According to transition-state theory on rev-vdW-DF2//r²SCAN+rVV10 (no better than guessing on published processes), the initial uptake of tricarbonyl(trimethylenemethane)ruthenium after the inhibitor trimethoxy(propyl)silane (100 Pa; a full layer wherever it stays) on Si(100)-(2×1), with one H on each dimer atom versus amorphous SiO2 with 4.1 OH per nm² (precursor at 10 Pa) (remark: this method missed its lab check on sticking probabilities; first steps on ideal surfaces, not a film's selectivity; one patch of a glass that a learned potential made; the reference surface relaxed to a lower form; the slab has a lower form; this approach missed its lab check on selectivity; uptake on H-terminated Si is rough) has a common logarithm of the H-terminated Si to SiO2 uptake-rate ratio at T = 150 °C of -8.9.